- bare (100) face of TiN, inhibitor layer of benzoic acid (bound by PhCOOH → C7H5O2* + ½ H2), 1.78 nm² periodic slab, molecular surface concentration 0.6 nm⁻²: r²SCAN+rVV10 (remark: its electronic state is in doubt) surface coverage θ from the molecules' van der Waals radii 0.24, diameter of the largest pinhole in the layer 10.5 Å, mean height of the topmost atoms of the molecules above the surface 3.5 Å